crystal, symmetry, system, method, result
Ag4 La5 Rh1, P4/mmm, -, r2SCAN, spectral reflectance R(λ) at 450 nm 46 %; spectral reflectance R(λ) at 550 nm 53 %; spectral reflectance R(λ) at 633 nm 46 %; spectral reflectance R(λ) at 650 nm 46 %
Au1 Ba2 Ge1, Cmcm, -, r2SCAN, ρλ along the worst axis 341 ×10⁻¹⁶ Ω m²
IrPtSn2, Pmma, 119Sn Mössbauer spectrum, r2SCAN, mean IS (vs. CaSnO3 or SnO2) 1.66 mm/s
Ca1 Ir1 O3, R-3c, -, r2SCAN, D_calc 8.09 g/cm³
Y6GaS4, Cmcm, -, r2SCAN, main component Vzz of the EFG tensor at Ga -2.44 ×10²¹ V/m²; (Vxx − Vyy)/Vzz at the Ga site 0.44; magnitude of CQ(Ga) 10.1 MHz; highest NQR transition frequency for Ga 5.21 MHz
Be5 Fe1, F-43m, -, r2SCAN, DOS at EF 0.33 per eV per atom
Ni4 Y3 Zn2, Amm2, -, r2SCAN, free-carrier plasma energy without interband screening 3.91 eV; minimum unscreened ħω_p over polarizations 3.50 eV; lowest plasmon excitation energy 13.35 eV; quasi-static Q_LSPR (−ε1/ε2) at 633 nm 0.34; αs (opaque sample) 37 %; daylight transmittance of a 10 nm film 26 %
Cu5 Sc1 Y4, P4/mmm, -, r2SCAN, Drude plasma energy ħΩ_p 4.81 eV; Fermi-surface rms average of vF 5.68 ×10⁵ m/s; ρ0 × λ 12.4 ×10⁻¹⁶ Ω m²; lowest free-carrier plasma energy 3.92 eV; maximum Drude plasma frequency 5.20 eV; figure of merit ρλ along the optimal transport axis 10.5 ×10⁻¹⁶ Ω m²